Calculated properties

[r2SCAN+rVV10] CeCI [C2/m]: shortest C–C bond length = 1.34 Å, nearest-neighbour bond length d(Ce–C) = 2.41 Å, nearest-neighbour bond length d(Ce–I) = 3.21 Å
[r2SCAN meta-GGA] Ca3Au4Sb2 [C2/m]: imaginary part of the dielectric constant due to interband transitions at 3 eV = 8.9, imaginary part of the dielectric constant due to interband transitions at 5 eV = 6.9
[r2SCAN+U] cubic CsVF3: E_form = -3.04 eV/atom
[r2SCAN+rVV10] Fr2EuCl4 [I4/mmm]: number of electrons in occupied 5d states per Eu atom = 1.0, occupied Eu 5d band centre relative to the VBM = -5.78 eV, number of electrons in occupied 4f states per Eu atom = 7.0, occupied Eu 4f band centre relative to the VBM = -0.11 eV, number of electrons in occupied 3p states per Cl atom = 5.6, occupied Cl 3p band centre relative to the VBM = -5.24 eV
[r2SCAN meta-GGA] LaPd2Al [Pnma]: Pd quadrupolar coupling magnitude = 143 MHz, highest Pd NQR frequency = 38.7 MHz, V_zz(Al) = 2.15 ×10²¹ V/m², Al-site field-gradient asymmetry parameter = 0.03, Al quadrupolar coupling magnitude = 7.62 MHz, highest Al NQR frequency = 2.29 MHz
[r2SCAN meta-GGA] MgAg3Ga3 [R-3]: mean Bader atomic volume of magnesium = 6.6 Å^3, mean Bader atomic volume of silver = 22.7 Å^3, mean Bader atomic volume of gallium = 19.6 Å^3
[r2SCAN+rVV10] BaZr2Se4 [Cmcm]: mean Bader effective charge Q_B of Ba = 1.42 e, mean Bader effective charge Q_B of Zr = 1.81 e, mean Bader effective charge Q_B of Se = -1.26 e
[r2SCAN meta-GGA] ordered ScMg0.5Zn0.5Ga [P-6m2]: nearest-neighbour bond length d(Mg–Ga) = 2.55 Å, nearest-neighbour bond length d(Zn–Ga) = 2.55 Å, nearest-neighbour bond length d(Sc–Zn) = 3.01 Å